{"compound": "Ba2Y2O4IBr", "space_group": "P4mm", "method": "SevenNet-0 (machine-learned potential)", "formation enthalpy [eV per atom]": -2.80}
{"compound": "Hf3Zr2TaN6", "space_group": "P3m1, trigonal", "method": "r2SCAN", "formation enthalpy [eV per atom]": -1.75}
{"compound": "Rb2AgLuF6", "space_group": "Fm-3m, cubic", "method": "PET-MAD-S 1.6 (machine-learned potential)", "formation enthalpy [eV per atom]": -3.21}
{"compound": "TaMoSi", "space_group": "Pnma, orthorhombic", "method": "r2SCAN", "formation enthalpy [eV per atom]": -0.48}
{"compound": "ordered GaTe0.625Se0.375", "space_group": "Pm, monoclinic", "system": "Pm order with 19% unlike pairs", "method": "LDA", "remark": "doubtful: it includes the strain energy of another functional's geometry", "formation enthalpy [eV per atom]": -0.37}
{"compound": "MoTlOCl4", "space_group": "C2, monoclinic", "method": "rev-vdW-DF2", "formation enthalpy [eV per atom]": -1.33}
{"compound": "C18H12AuS12", "space_group": "P-1", "method": "r2SCAN+SOC", "remark": "doubtful: it includes the strain energy of another functional's geometry", "formation enthalpy [eV per atom]": 0.05}
{"compound": "BaSrLaTaO6", "space_group": "Cm, monoclinic", "method": "rMS-RPBEl", "remark": "doubtful: it includes the strain energy of another functional's geometry", "formation enthalpy [eV per atom]": -2.95}